With HSE06 ΔSCF on r2SCAN+rVV10 geometries, we obtain for a C atom (bonded to H, 2 C and Hf; one of 5 alike) of intact adsorbed HfCp(NMe2)3 on dehydrated amorphous SiO2 surface exposing strained silicon atoms and bearing 1.4 free OH groups per square nanometer (θ = 0.69 nm⁻²) (remark: its lab check passed, but had no case like this; one small patch, and a learned potential made the glass; the surface is metastable, as it has a lower form; partly dissociated, with a bond stretched by over 18%) a C 1s core-electron binding energy (CEBE) from the adsorbate-free substrate's vacuum level on a scale anchored to one measured line of 291.10 eV.